- 2H-MoTe₂ (P63/mmc) with a substitutional Hf_Mo density of 5.4×10²⁰ cm⁻³ (4.17% of the Mo sublattice), bulk layered crystal, periodic array of neutral dopants, at the undoped r2SCAN+rVV10 lattice, site symmetry mm2, no spin-orbit coupling: LAK on r2SCAN+rVV10 geometries (remark: not checked against measurements; another form is close in energy, and other methods may prefer it) calculated average energy above Ev of the dopant-induced gap band in the minority-spin channel 0.23 eV, calculated E_bottom(in-gap impurity band, minority spin) − E_VBM 0.19 eV, calculated highest energy of the dopant-induced gap band in the minority spin channel with respect to the VBM 0.30 eV, occupancy of the minority-spin in-gap impurity band 0.0 %, Hf site-projected character of the minority-spin impurity band (IB) within the bandgap 8 %, total projected weight on Hf's neighbors of the in-gap impurity states in the minority spin channel 7 %
- hexagonal ZnO (P63mc) with Re substituting for 2.78% of the Zn atoms (1.2×10²¹ cm⁻³), periodic array of neutral dopants, at the undoped r2SCAN lattice, site symmetry 1, no spin-orbit coupling: TASK on r2SCAN geometries (remark: not checked against measurements; another form is close in energy, and other methods may prefer it) calculated average energy above Ev of the dopant-induced gap band in the minority-spin channel 1.59 eV, calculated E_bottom(in-gap impurity band, minority spin) − E_VBM 1.30 eV, calculated highest energy of the dopant-induced gap band in the minority spin channel with respect to the VBM 1.68 eV, occupancy of the minority-spin in-gap impurity band 100 %, Re site-projected character of the minority-spin impurity band (IB) within the bandgap 28 %, total projected weight on Re's neighbors of the in-gap impurity states in the minority spin channel 16 %
- Tl-doped 3C-SiC (F-43m) with 3.12% of the Si sites substituted (1.5×10²¹ cm⁻³), periodic array of neutral dopants, at the undoped r2SCAN lattice, no spin-orbit coupling: HSE06 on r2SCAN geometries (remark: not checked against measurements; its carriers are neither clearly free nor bound; the valence band edge is ill-defined) calculated average energy above Ev of the dopant-induced gap band in the minority-spin channel 0.44 eV, calculated E_bottom(in-gap impurity band, minority spin) − E_VBM 0.27 eV, calculated highest energy of the dopant-induced gap band in the minority spin channel with respect to the VBM 0.53 eV, occupancy of the minority-spin in-gap impurity band 50 %, Tl site-projected character of the minority-spin impurity band (IB) within the bandgap 15 %, total projected weight on Tl's neighbors of the in-gap impurity states in the minority spin channel 33 %
- F-43m phase of AlSb with Sn-for-Al substitution at 6.25% of the Al positions (doping level 1.1×10²¹ cm⁻³), periodic array of neutral dopants, at the undoped r2SCAN+rVV10 lattice, no spin-orbit coupling: TASK on r2SCAN geometries (remark: not checked against measurements) calculated average energy above Ev of the dopant-induced gap band in the minority-spin channel 1.87 eV, calculated E_bottom(in-gap impurity band, minority spin) − E_VBM 1.50 eV, calculated highest energy of the dopant-induced gap band in the minority spin channel with respect to the VBM 1.99 eV, occupancy of the minority-spin in-gap impurity band 10 %, Sn site-projected character of the minority-spin impurity band (IB) within the bandgap 21 %, total projected weight on Sn's neighbors of the in-gap impurity states in the minority spin channel 52 %